With PET-OMat-S (machine-learned potential), we obtain for ScHfMn$_{4}$ [#216] a bulk modulus of 133 GPa.

Calculations on RuSi [#198] (using the CoSi cell parameters) with r2SCAN yield a bulk modulus of 590 GPa.